Simulation summary

ωB97X-D3(BJ) predicts that gaseous CCl3O⁺ (singlet, in loosely held pieces, cation of: trichloromethoxy radical) has a closest C-Cl distance of 1.566 Å and a r(C-O) of 1.118 Å.